Simulation summary

Within r²SCAN+rVV10, LiMn<sub>4</sub>Sb<sub>3</sub> (I-4m2) is found to have a net spin moment of 0.00 μ_B/atom.
Within PBE, CeRh2In (I4/mmm) is found to have a net spin moment of 0.07 μ_B/atom.
Within PBE, LaRe<sub>2</sub>Si<sub>2</sub> (Imma) is found to have a net spin moment of 0.00 μ_B/atom.
HfSnS3 (Pnma) was studied in r²SCAN+rVV10, where its net spin moment equals 0.00 μ_B/atom.
Within HSE06, CuLi<sub>2</sub>P (P6<sub>3</sub>/mmc) is found to have a net spin moment of 0.00 μ_B/atom.
Co<sub>3</sub>Sc<sub>2</sub>Si (P6<sub>3</sub>/mmc) was studied in r2SCAN, where its net spin moment equals 0.00 μ_B/atom.
Within r2SCAN, NaRhTl<sub>2</sub> (Cmcm) is found to have a net spin moment of 0.00 μ_B/atom.
Within r2SCAN, BaCaFe<sub>2</sub>O<sub>5</sub> (P4/mmm) is found to have a net spin moment of 0.00 μ_B/atom.
LiGdO2 (R-3m) was studied in PBE, where its net spin moment equals 0.00 μ_B/atom.
Within r²SCAN+U, Ba2FeO3 (P-3m1) (remark: the magnetic order is undecided) is found to have a net spin moment of 0.67 μ_B/atom.
CoCsO<sub>2</sub> (P-1) was studied in r²SCAN+U, where its net spin moment equals 0.00 μ_B/atom.
312 MAX phase C<sub>2</sub>SnTi<sub>3</sub> was studied in r2SCAN, where its net spin moment equals 0.00 μ_B/atom.
Mn<sub>2</sub>Pd (I4/mmm) was studied in r2SCAN, where its net spin moment equals 0.00 μ_B/atom.
CaNiO2 (Fd-3m) was studied in r²SCAN+U, where its net spin moment equals 0.50 μ_B/atom.
Within r²SCAN+rVV10, CsCuCl2 (R-3m) is found to have a net spin moment of 0.00 μ_B/atom.
Os<sub>2</sub>Si (I4/mmm) was studied in PBE, where its net spin moment equals 0.00 μ_B/atom.
monoclinic BiCrO<sub>3</sub> was studied in r²SCAN+U, where its net spin moment equals 0.00 μ_B/atom. When BiCrO3 (C2/c) is measured, the saturation moment per atom is 0.01 μB (in a saturating field, approximate weak net moment of antiferromagnet, below 120 K).
Within r2SCAN, NiMnS2 (P63mc) is found to have a net spin moment of 0.75 μ_B/atom.
Within r²SCAN+U, CeHf<sub>2</sub>O<sub>6</sub> (I4/mmm) is found to have a net spin moment of 0.00 μ_B/atom.
AuBi<sub>3</sub>Ca<sub>5</sub> (P6<sub>3</sub>/mcm) was studied in r2SCAN, where its net spin moment equals 0.00 μ_B/atom.
AsPtU (P6<sub>3</sub>mc) was studied in r2SCAN, where its net spin moment equals 0.99 μ_B/atom.
CoK<sub>2</sub>Mn<sub>2</sub>S<sub>4</sub> (C222) was studied in r²SCAN+rVV10, where its net spin moment equals 0.00 μ_B/atom.
Within r2SCAN, GaO<sub>2</sub>Tl (I-42d) is found to have a net spin moment of 0.00 μ_B/atom.
Within PBE, Cs<sub>2</sub>Pb<sub>3</sub>S<sub>4</sub> (Ibam) is found to have a net spin moment of 0.00 μ_B/atom.